{"compound": "tetragonal Au2RuO6", "space_group": "P-4n2", "method": "r²SCAN+U", "net moment [μB per atom]": 0.00}
{"compound": "orthorhombic LuMoGe", "space_group": "Pnma", "method": "r²SCAN", "net moment [μB per atom]": 0.00}
{"compound": "MoSeF7", "space_group": "P-3m1", "method": "r²SCAN+U+rVV10", "remark": "the magnetic order is undecided", "net moment [μB per atom]": 0.01}
{"compound": "orthorhombic Mn2NiSb", "space_group": "Pmn2_1", "method": "r²SCAN", "net moment [μB per atom]": 0.00}
{"compound": "Hf3Pt4Sb4", "space_group": "I-42m", "method": "r²SCAN", "net moment [μB per atom]": 0.00}
{"compound": "cubic Ti3Ni2Al", "space_group": "Fd-3m", "method": "r²SCAN", "net moment [μB per atom]": 0.26}
{"compound": "trigonal InNbTe3", "space_group": "P3", "method": "r²SCAN+rVV10", "remark": "the magnetic order is undecided", "net moment [μB per atom]": 0.07}
{"compound": "monoclinic Mn2Co12P7", "space_group": "P2_1/m", "method": "r²SCAN", "net moment [μB per atom]": 0.60}
{"compound": "orthorhombic MgMnN2", "space_group": "Pnma", "method": "r²SCAN", "net moment [μB per atom]": 0.00}
{"compound": "orthorhombic YMnInO5", "space_group": "Pbam", "method": "r²SCAN+U", "remark": "the magnetic order is undecided", "net moment [μB per atom]": 0.38}
{"compound": "rhombohedral BaSrHf2N4", "space_group": "R-3m", "method": "r²SCAN", "net moment [μB per atom]": 0.00}
{"compound": "TiRu2", "space_group": "P63/mmc", "method": "r²SCAN", "net moment [μB per atom]": 0.00}
{"compound": "rhombohedral Sr2SnWO6", "space_group": "R-3", "method": "r²SCAN+rVV10", "net moment [μB per atom]": 0.00}
{"compound": "tetragonal BaS2", "space_group": "I4/mcm", "method": "HSEsol", "net moment [μB per atom]": 0.00}
{"compound": "orthorhombic CHPNF5", "space_group": "Pnma", "method": "HSE06+D3", "net moment [μB per atom]": 0.00}
{"compound": "SrN2", "space_group": "I4/mmm", "method": "r²SCAN", "net moment [μB per atom]": 0.00}
{"compound": "GdLuY2RuBr5", "space_group": "P1", "method": "r²SCAN", "remark": "the magnetic order is undecided", "net moment [μB per atom]": 0.78}
{"compound": "orthorhombic Pt9Si", "space_group": "Cmcm", "method": "r²SCAN", "remark": "the magnetic order is undecided", "net moment [μB per atom]": 0.11}
{"compound": "triclinic Ag3As2", "space_group": "P-1", "method": "r²SCAN+rVV10", "net moment [μB per atom]": 0.00}
{"compound": "monoclinic GaHfN2", "space_group": "P2/m", "method": "r²SCAN", "net moment [μB per atom]": 0.00}
{"compound": "orthorhombic YBiCoS5", "space_group": "Cmme", "method": "r²SCAN+rVV10", "remark": "the magnetic order is undecided", "net moment [μB per atom]": 0.00}
{"compound": "InAlSn", "space_group": "Pm", "method": "r²SCAN", "net moment [μB per atom]": 0.00}
{"compound": "YAl4N5", "space_group": "P21", "method": "r²SCAN", "net moment [μB per atom]": 0.00}
{"compound": "cubic ScTaMn4", "space_group": "F-43m", "method": "DFT-LDA", "remark": "the magnetic order is undecided", "net moment [μB per atom]": 0.32}